DFT results

[r2SCAN+rVV10] orthorhombic PbGa2Te4(0 1 0) slab in Cccm: specific surface energy = 0.28 J m⁻²
[r2SCAN+rVV10] Hg3Cd8MoTe12 in P1, (010) surface (remark: perhaps lowered by a distortion): specific surface energy = 0.38 J m⁻²
[r²SCAN] B2 ZrZn(2 1 0) slab: specific surface energy = 2.01 J m⁻²
[r²SCAN] orthorhombic SrGaP(2 1 0) slab in Pnma: specific surface energy = 0.69 J m⁻²
[r²SCAN] monoclinic HfTi12Sn3O32(0 1 0) slab in C2: specific surface energy = 1.32 J m⁻²
[r²SCAN] ScW7Mo24 in Fm-3m, (211) surface: specific surface energy = 3.21 J m⁻²
[r²SCAN] PtZnGe in F-43m, (111) surface: specific surface energy = 0.90 J m⁻²
[RPBE] orthorhombic AuIn(2 1 0) slab in Pnma: specific surface energy = 0.32 J m⁻²
[r²SCAN] CsCl-type HfPd(2 1 1) slab: specific surface energy = 1.68 J m⁻²
[r²SCAN] HfZrRu2H6 in Fm-3m, (211) surface (remark: perhaps lowered by a distortion): specific surface energy = 0.12 J m⁻²
[r²SCAN] orthorhombic magnesium metastannate(0 2 1) slab in Cmcm: specific surface energy = 1.27 J m⁻²
[r²SCAN] ThTa2O7 in C2/m, (20-1) surface: specific surface energy = 0.92 J m⁻²
[r²SCAN] cubic Ti2ReIn(3 3 1) slab in Fm-3m: specific surface energy = 1.95 J m⁻²
[r²SCAN] Ga2AlAsTe3 in Cm, (010) surface: specific surface energy = 0.47 J m⁻²
[r²SCAN] hexagonal WIrB4(20-21) slab in P-6m2: specific surface energy = 2.50 J m⁻²
[r2SCAN+rVV10] cubic Sc3AsTe3(1 1 0) slab in I4132: specific surface energy = 0.68 J m⁻²